rhombohedral Ni2Co4Pd [R3m]
functional: PBEsol
calculated density: 9.801 g/cc
mean distance to the closest neighbouring atom: 2.443 Å
cell parameter a: 2.515 Å
c: 42.63 Å
mean bond length between the Ni site and its 12 nearest neighbours: 2.484 Å